Crystal; Symmetry; Case; Functional; Remark; Result
LiNbO3-type MgTiO₃; -; N_O, growth conditions giving the lowest defect formation energy; r2SCAN with HSE06 band edges; -; "defect formation energy of the +3 charge state for EF at the valence band edge -2.78 eV; defect formation energy of the +2 charge state for EF at the valence band edge -1.26 eV; defect formation energy of the 0 charge state for EF at the valence band edge 2.75 eV; defect formation energy of the -1 charge state for EF at the valence band edge 4.93 eV"
IrP2; P21/c; Ge on P's site, site 4e at 0.34 0.62 0.13, in the growth that favours it most; r2SCAN with HSE06 band edges; -; "defect formation energy of the 0 charge state for EF at the valence band edge 0.99 eV; defect formation energy of the -1 charge state for EF at the valence band edge 1.00 eV"
SrHg₂O₂Cl₂; P2₁/c; N_O, at (0.33, 0.08, 1.0) on a 4e lattice site; DFT-HSE06; -; "ε(3+/2+) − Ev 0.45 eV; Ec − ε(3+/2+) 2.63 eV; ε(0/−) − Ev 1.78 eV; Ec − ε(0/−) 1.30 eV"
ordered Ge₀.₇₅Si₀.₂₅O₂; P3₂21; Hᵢ; DFT-HSE06; further charges may be stable; "ε(+/−) − Ev 4.86 eV; Ec − ε(+/−) 1.08 eV"